| formula | space group | system | method | remark | result | lab value |
|---|---|---|---|---|---|---|
| monostrontium ruthenate | C2/m | -1% (100) biaxial strain | GGA-PBE | - | lattice constant a 9.762 Å; lattice constant b 5.555 Å; lattice constant c 7.829 Å; density 5.998 g/cm³; mean distance to the nearest neighbour 2.141 Å; shortest distance from Ru to its first shell of neighbours 1.946 Å | unstrained SrRuO3 (orthorhombic, Pnma): density 6.484 g/cm³ |
| Hf4CN3 | Pm-3m | at 7.5 GPa | GGA-PBEsol | - | bulk modulus 308 GPa | - |
| CoNi3Si8 | Cmmm | +4.5% uniaxial strain along [010], other dimensions held | GFN1-xTB (tight binding) | - | energy relative to the unstrained cell 9.123 meV/atom; uniaxial stress, positive in tension 3.836 GPa | - |
| TiSO<sub>5</sub> | Pnma | under an applied pressure of 6 GPa | TPSS | - | calculated smallest direct gap 2.248 eV | - |
| Al<sub>4</sub>Se<sub>3</sub>S | P3m1 | +2.4% equibiaxial strain in (0001), other strain components zero | PBE+D3(BJ) | - | hole mass (harmonic mean over directions) 0.467 m_e; energy relative to the unstrained cell 9.232 meV/atom; mean in-plane stress, positive in tension 2.669 GPa | - |
| Ni<sub>3</sub>Cu<sub>4</sub> | C2/m | under uniaxial strain of +1% in the [010] direction | PET-OMat-S (machine-learned potential) | - | energy relative to the unstrained cell 0.609 meV/atom; uniaxial stress, positive in tension 1.666 GPa | - |
| PbLaScO<sub>4</sub> | I4mm | - | HSE | - | calculated band gap 3.0 eV | - |
| Sc<sub>2</sub>In<sub>3</sub>Al<sub>2</sub>N<sub>7</sub> | R3m | under uniaxial strain of +1.5% in the [0001] direction | r²SCAN | - | mean transverse strain -0.254 % | - |
| EuSnNAs | P3m1 | - | SevenNet-0 (machine-learned potential) | - | lowest optical phonon at the zone centre (negative if imaginary) 33.94 cm⁻¹ | - |
| MoRu | P-6m2 | under an applied pressure of 5 GPa | r²SCAN | - | calculated band gap 0.0 eV | Mo0.5Ru0.5 (alloy) at ambient pressure: band gap 0 eV (a metal, no gap) |
| Hf<sub>4</sub>NbC<sub>5</sub> | R-3m | lattice parameters set to Ta<sub>4</sub>NbC<sub>5</sub> values | PW91 | - | density of states within about 0.2 eV of the Fermi level 0.224 states/eV per atom | - |
| RbLaZr<sub>2</sub>O<sub>6</sub> | Amm2 | +1.6% (001) biaxial strain | GGA-PBE | - | energy relative to the unstrained cell 6.433 meV/atom; mean in-plane stress, positive in tension 4.496 GPa | - |
| delafossite copper indium oxide | - | -1% (10-10) biaxial strain | GGA-PBEsol | - | electron effective mass 0.51 electron masses | - |
| Ga<sub>5</sub>AlN<sub>2</sub>P<sub>4</sub> | Cm | under uniaxial strain of -2% in the [010] direction | GGA-PBEsol | - | longest distance from N to its first shell of neighbours 2.062 Å; mean transverse strain 0.440 % | - |
| Mg<sub>3</sub>Zn<sub>5</sub>O<sub>8</sub> | P3m1 | - | GGA-PBE | - | volume 12 Å³ per atom | - |
| half-Heusler ScNiBi | - | -2.4% equibiaxial strain in (001), other strain components zero | SevenNet-0 (machine-learned potential) | without LO-TO splitting | highest zone-center phonon 200 cm⁻¹ | - |